DFT results

Q: What does r2SCAN+rVV10 give for PdHg(111) [P4/mmm]/Cu2ZnGeTe4(001) [I-4]?
A: The shortest distance across the interface is 2.43 Å and the interface dipole barrier is -0.606 eV.

Task: estimate the r2SCAN+rVV10 result for RbSmS2(10-14) [R-3m]/CdCN2(01-12) [R-3m].
Answer: W_sep 0.563 J m-2, shortest distance across the interface 2.46 Å and interface dipole barrier -0.242 eV

Task: estimate the r2SCAN result for V5Se4 (C2/m).
Answer: mean atomic volume 18.4 Å3/atom

Q: What does r2SCAN give for Ta2Ba3O8 (R-3m, #166)?
A: The electronic contribution to the dielectric constant from r2SCAN is 3.46.

Q: What does r2SCAN give for Mn2LaSi2 (I4/mmm, #139)?
A: The G is 68 GPa and the elastic modulus is 161 GPa.

Q: What does r2SCAN+rVV10 with HSE06 band edges give for the YOF(0001)/Pt(111) interface?
A: The φBn is 4.33 eV.

Task: estimate the r2SCAN+rVV10 result for TaSe3(10-1) [P21/m]/Cu(110) [Fm-3m].
Answer: W_sep 1.07 J m-2, shortest distance across the interface 2.28 Å and V_CPD 0.707 eV

Q: What does r2SCAN+rVV10 give for GaSb(100) [F-43m]/BaO(100) [Fm-3m]?
A: The W_sep is 0.739 J m-2, the shortest distance across the interface is 1.82 Å and the interface dipole barrier is 2.22 eV.